{"compound": "an O vacancy with added N near the interface of amorphous Al2O3 on amorphous InGaZnO4", "system": "1.2 Å into the amorphous Al2O3 from interface 1", "method": "DFT-HSE06", "remark": "one site in one model; this method missed its lab check", "A_iso(14N) of the atom with the highest spin population, q = +3 [MHz]": 19.8}
{"compound": "interstitial H in a stack of amorphous SiO2 between Ru(0001) electrodes with 1.1 more O per nm²", "system": "6.2 Å from the electrode's outer plane at interface 1, in the amorphous SiO2, 10.5×10¹³ per cm²", "method": "DFT-r2SCAN", "remark": "one site in one model; the defect moves or rebonds away from this site", "number of electrons the electrode gains from the defect, from Bader analysis": -0.61, "Bader charge of the H atom [e]": -0.70, "shortest interatomic distance from the H atom to a bonded neighbor, Si [Å]": 1.46}